- Sr2Au3Ga in Pmm2: HSE06 computed energy band gap 0.00 eV
- Al2Se3 in Imm2: HSE06 computed energy band gap 2.49 eV [experimental value: Al2Se3 (defect wurtzite, P63mc): band gap 3.1 eV (300 K)]
- scandium tantalate in I-4m2: TASK computed energy band gap 3.94 eV
- CsKPtH2 in R3m: HSE06 computed energy band gap 3.17 eV